DFT results

r2SCAN+SOC run on Ti4GeN2 (Cmcm), Sn substituting for Ti (14-fold site), sublattice concentration 1/24 (remark: doubtful: it includes the strain energy of another functional's geometry) finished: substitution energy = 4.20 eV
r2SCAN+SOC run on gray tin (Sn), substitutional Pb dopant, sublattice concentration 1/32 (remark: doubtful: it includes the strain energy of another functional's geometry) finished: substitution energy = 0.28 eV
SOGGA11 run on Y2PdAu3Al4 (P-4m2), Pt substituting for Pd, sublattice concentration 1/4 (remark: doubtful: it includes the strain energy of another functional's geometry) finished: substitution energy = -0.45 eV
PET-OMat-S (machine-learned potential) run on wurtz-stannite MgCu2SiSe4, In substituting for Si, sublattice concentration 1/4 finished: substitution energy = -0.11 eV